DFT results

Task: estimate the r2SCAN meta-GGA result for Cl_C–V_Si in 4H-SiC (on a hexagonal C lattice site and a quasi-cubic Si lattice site, total spin moment 2 μB in the +1 charge state and 1 μB in the 0 charge state) (remark: the spin is unsure; such values missed their lab check).
Answer: reorganisation energy λ for q = +1, starting at the q = 0 equilibrium geometry 0.28 eV, electron–phonon coupling strength (Huang–Rhys factor) in charge state +1, from the geometry of charge state 0 4.5, effective vibrational energy ħΩ of the charge +1 state along the +1/0 configuration coordinate 51 meV, reorganisation energy λ for q = 0, starting at the q = +1 equilibrium geometry 0.27 eV, electron–phonon coupling strength (Huang–Rhys factor) in charge state 0, from the geometry of charge state +1 4.1 and effective vibrational energy ħΩ of the charge 0 state along the +1/0 configuration coordinate 55 meV

Task: estimate the HSE06 hybrid DFT result for the point defect Ni_i in m-HfO2 (spin magnetic moments of 0 and 1 μB in charge states +2 and +1, respectively) (remark: a lower electronic state was found; such values missed their lab check).
Answer: reorganisation energy λ for q = +2, starting at the q = +1 equilibrium geometry 1.35 eV, electron–phonon coupling strength (Huang–Rhys factor) in charge state +2, from the geometry of charge state +1 26, effective vibrational energy ħΩ of the charge +2 state along the +2/+1 configuration coordinate 47 meV, reorganisation energy λ for q = +1, starting at the q = +2 equilibrium geometry 1.36 eV, electron–phonon coupling strength (Huang–Rhys factor) in charge state +1, from the geometry of charge state +2 29 and effective vibrational energy ħΩ of the charge +1 state along the +2/+1 configuration coordinate 43 meV